First-principles data

We ran HSE06 hybrid DFT on cubic ordered Ba0.75Sr0.25O (space group Pm-3m) (remark: doubtful: it includes the strain energy of another functional's geometry) and found that its mixing energy relative to BaO and SrO in the Fm-3m structure is 31.90 meV atom⁻¹.

We ran HSE06 hybrid DFT on cubic ordered Ba0.25Sr0.75O (space group Pm-3m) (remark: doubtful: it includes the strain energy of another functional's geometry) and found that its mixing energy relative to BaO and SrO in the Fm-3m structure is 37.83 meV atom⁻¹.